crystal	space group	system	method	result
Ni5PtFeMn	Pmmm	-	DFT-PBEsol	electronic density of states near the Fermi level (within about 0.4 eV) 0.852 states/eV per atom; spin polarization near the Fermi level -17.66 %; maximum local spin moment 3.322 μ_B
In3Ni2	P-3m1	Lu-on-In substitution (Lu_In) (11-fold site), 1 out of 18	DFT-r2SCAN	electronic density of states near the Fermi level (within about 0.4 eV) 0.344 states/eV per atom
ordered LaCuGe0.5Sn0.5	P-6m2	Sb-on-Ge substitution (Sb_Ge), 1 out of 4	TM	electronic density of states near the Fermi level (within about 0.4 eV) 0.597 states/eV per atom
Ni5Sb2	P-1	Bi-on-Sb substitution (Bi_Sb) (10-fold site), 1 out of 8	DFT-PBEsol	electronic density of states near the Fermi level (within about 0.4 eV) 0.768 states/eV per atom
delafossite PdCoO2	R-3m	neutral C interstitial, 28-atom cell	PBEsol+SOC	electronic density of states near the Fermi level (within about 0.4 eV) 0.332 states/eV per atom
SrAgO2	P4/mmm	-	DFT-HSE06	electronic density of states near the Fermi level (within about 0.4 eV) 0.127 states/eV per atom
Hf4ZrC4N	R3m	Ti substituting for Zr, 1 in 4	DFT-r2SCAN	electronic density of states near the Fermi level (within about 0.4 eV) 0.147 states/eV per atom
La3Ba5S8	R-3m	Sr-on-Ba substitution (Sr_Ba) (site 2 of 3), 1 out of 10	SG4	electronic density of states near the Fermi level (within about 0.4 eV) 0.349 states/eV per atom
Sc5GeTe5	P-1	Se substituting for Te (site 3 of 3), 1 in 15	HSEsol	electronic density of states near the Fermi level (within about 0.4 eV) 0.245 states/eV per atom
AuRh2Ba5	Fmmm	-	DFT (LDA)	electronic density of states near the Fermi level (within about 0.4 eV) 0.643 states/eV per atom
AlCu4Hf	F-43m	-	DFT-r2SCAN	electronic density of states near the Fermi level (within about 0.4 eV) 0.413 states/eV per atom
BaPdN	P42/mmc	neutral H interstitial, 24-atom cell	rev-vdW-DF2	electronic density of states near the Fermi level (within about 0.4 eV) 0.443 states/eV per atom